DFT results

Q: What does HSE06 give for the O<sub>P</sub> defect in SnMg<sub>2</sub>GeP<sub>4</sub> (I-4)?
A: The transition level above valence band (+1/0) is 0.79 eV, the transition level below conduction band (+1/0) is 1.49 eV, the transition level above valence band (0/-1) is 1.18 eV and the transition level below conduction band (0/-1) is 1.10 eV.

Q: What does r2SCAN with HSE06 band edges give for the V<sub>O</sub> defect in CaGeB<sub>2</sub>O<sub>6</sub> (R-3) (growth conditions most conducive to defect formation)?
A: The formation energy with Fermi level at valence band top (charge +2) is -4.24 eV, the formation energy with Fermi level at valence band top (charge +1) is -0.36 eV, the formation energy with Fermi level at valence band top (charge 0) is 3.08 eV, the formation energy with Fermi level at valence band top (charge -1) is 8.91 eV and the formation energy with Fermi level at valence band top (charge -2) is 14.86 eV.

Q: What does HSE06 give for the C<sub>Bi</sub> defect in BiMg<sub>3</sub>N (Pm-3m)?
A: The transition level above valence band (+1/0) is 0.16 eV, the transition level below conduction band (+1/0) is 1.10 eV, the transition level above valence band (0/-1) is 0.40 eV and the transition level below conduction band (0/-1) is 0.86 eV.

Q: What does r2SCAN+rVV10 give for SnBi<sub>2</sub>S<sub>4</sub> (R-3m)?
A: The energy above hull is 48 meV/atom, the cohesive energy is 3.41 eV/atom, the density is 6.16 g/cm³ and the formation energy with spin-orbit coupling is -0.336 eV/atom.